DFT results

Compound, Symmetry, System, Theory, Remark, E_f [eV]
pinchite (Hg5O4Cl2), -, "neutral O_i defect, 44-atom supercell, referenced to the pure elements", r²SCAN+D4, -, 1.40
Al9Cu2Ni2Pt2, P-3m1, "neutral V_Al defect (next to 6 Al, 4 Cu and 1 Pt), 45-atom supercell, referenced to the pure elements", PET-OMat-S (machine-learned potential), -, 1.57
Cu3K2CsSb2, R-3m, "neutral K_i defect, 32-atom supercell, referenced to the pure elements", optB88-vdW, doubtful: it includes the strain energy of another functional's geometry, 0.63
Sc4AsBi3, Cmmm, "neutral V_Bi defect (site 1 of 2), 32-atom supercell, referenced to the pure elements", HSE06, doubtful: it includes the strain energy of another functional's geometry, 2.70
ZnCd6S7, I-4m2, "neutral V_S defect (site 1 of 4), 28-atom supercell, referenced to the pure elements", r2SCAN, -, 2.93
Mo8WTa3, P1, "neutral V_Ta defect (site 1 of 3), 24-atom supercell, referenced to the pure elements", PET-OMat-S (machine-learned potential), -, 3.95
Mn3Se4Te2, P3m1, "neutral V_Se defect (site 1 of 4), 36-atom supercell, referenced to the pure elements", MACE-MPA-0 (machine-learned potential), doubtful: it includes the strain energy of another functional's geometry, 1.16
Ni2SrSb2, P4/nmm, "neutral V_Ni defect (4-fold site), 30-atom supercell, referenced to the pure elements", HSE06, doubtful: it includes the strain energy of another functional's geometry, 0.54
BiSrBaF2, I4mm, "neutral F_i defect, 25-atom supercell, referenced to the pure elements", r2SCAN, doubtful: it includes the strain energy of another functional's geometry, -4.30
Sn3Au8Ca3, P-1, "neutral V_Au defect (10-fold site), 28-atom supercell, referenced to the pure elements", HSE06, doubtful: it includes the strain energy of another functional's geometry, 0.63
Ti4P3, I-43d, "neutral P_i defect, 28-atom host supercell, P-rich regime", vdW-DF-C09, doubtful: it includes the strain energy of another functional's geometry, 3.75
Zn2CdMgO4, P-42m, "neutral V_Zn defect, 32-atom supercell, referenced to the pure elements", r²SCAN+D3(BJ), -, 6.34
Nb3Fe7CoAl, P3m1, "neutral Fe vacancy (next to 1 Co and 5 Fe), 36-atom cell, from the pure elements", PET-OMat-S (machine-learned potential), not the ground state, 1.86
Co3MoW2, Pmm2, "neutral Mo_W defect (next to 9 Co, 1 Mo and 2 W), 36-atom supercell, referenced to the pure elements", optB88-vdW, doubtful: it includes the strain energy of another functional's geometry, -0.02
In2Y6CO, Fm-3m, "neutral V_Y defect, 30-atom supercell, referenced to the pure elements", r2SCAN, -, 2.08
Pb8S5Se3, P-1, "neutral V_S defect (site 1 of 3), 32-atom supercell, referenced to the pure elements", SevenNet-0 (machine-learned potential), -, 1.34
SnPt3Se8, C2/m, "neutral Pt interstitial, 24-atom cell, from the pure elements", HSE06, doubtful: it includes the strain energy of another functional's geometry, 0.98
Nb5B2As, Fmmm, "neutral H_i defect, 32-atom supercell, referenced to the pure elements", r²SCAN+rVV10, -, -0.60
In4CuIr, P4/mmm, "neutral In_Cu defect, 24-atom supercell, referenced to the pure elements", r²SCAN+rVV10, -, 0.54
SrGeF6, R-3, "neutral F_i defect, 32-atom supercell, referenced to the pure elements", SevenNet-0 (machine-learned potential), -, -0.12
ZrAg2Cs2S3Se, P1, "neutral V_Ag defect (site 1 of 2), 36-atom supercell, referenced to the pure elements", PBEsol, -, 1.44
Sr2MnFeO6, P4/mmm, "neutral Sr vacancy, 40-atom cell, from the pure elements", OFR2, doubtful: it includes the strain energy of another functional's geometry, 8.30
Al3AuSc2, R-3m, "neutral C_i defect, 24-atom supercell, referenced to the pure elements", r2SCAN, -, 1.25
SnHfS3Te, Cm, "neutral Sn_S defect (site 2 of 6), 24-atom supercell, referenced to the pure elements", vdW-DF-C09, doubtful: it includes the strain energy of another functional's geometry, 1.32
SnPd4BaP2, P4/mmm, "neutral V_P defect, 32-atom supercell, referenced to the pure elements", r²SCAN+SOC, doubtful: it includes the strain energy of another functional's geometry, 1.65
W4NbS8Se2, Cm, "neutral W_Se defect (site 1 of 2), 30-atom supercell, referenced to the pure elements", PET-OMAD-S (machine-learned potential), doubtful: it includes the strain energy of another functional's geometry, 5.73
Pd5SnTe2, -, "neutral Pd vacancy (10-fold site) in a sheet, 32-atom cell, from the pure elements", PBEsol, -, 1.30
Zn7CdS6Se2, P1, "neutral V_Zn defect (site 5 of 7), 32-atom supercell, referenced to the pure elements", r²SCAN+D3(BJ)-ATM, doubtful: it includes the strain energy of another functional's geometry, 3.85
Ba2ZnReO6, Fm-3m, "neutral Re vacancy, 40-atom cell, from the pure elements", MACE-MPA-0 (machine-learned potential), -, 6.55
NiPtTi6Si8, Pm, "neutral Ni_Si defect (site 7 of 8), 32-atom supercell, referenced to the pure elements", PBEsol, -, -0.15
Zn4Be2SSe5, P3m1, "neutral S_Se defect (site 4 of 5), 48-atom supercell, referenced to the pure elements", r²SCAN+rVV10, -, -0.54
Pd5RuNb2, Pbam, "neutral V_Ru defect, 32-atom supercell, referenced to the pure elements", r²SCAN+D3(BJ)-ATM, -, 2.53